Computed values

[PBEsol] Zr₂InTe₄ [P2/m, no. 10]: mean atomic volume = 31.8 A^3/atom
[HSE06] V₃CaO₇ [Pnma, no. 62], temperature: 300: four-phonon scattering rate normalized to the total rate for heat-carrying phonons at 300 K (BTE at the HSE06 level) = 11.2 %, phonon mean free path at 50% cumulative lattice thermal conductivity at 300 K (BTE, HSE06) = 28.1 nm